| crystal | space group | method | DD-r²SCANH direct–fundamental gap difference Eg,dir − Eg [eV] |
|---|---|---|---|
| Ag2InBSe4 | No. 82 | DD-r²SCANH with spin-orbit coupling | 0.06 |
| Bi4MgO8 | No. 2 | DD-r²SCANH with spin-orbit coupling | 0.14 |